- low-density amorphous InGaZnO₄ (4.75 g/cm³), Zn atom (neighbours O at 1.91, 1.98, 1.99 and 2.06 Å; nearest metal Ga at 2.85 Å; 4.54 Å from the defect) at an O vacancy (charge +1; the missing O was bonded to 3 In and 1 Ga; nearest metals In at 2.3 Å, Ga at 2.3 Å, In at 2.4 Å, In at 2.5 Å and In at 3.6 Å): LAK on r2SCAN geometries (remark: a learned potential made the glass; this form is never the stable one in HSE06) net s spin on the atom (in its PAW sphere) 0.002 electrons, net p spin on the atom (in its PAW sphere) 0.002 electrons, net d spin on the atom (in its PAW sphere) 0.002 electrons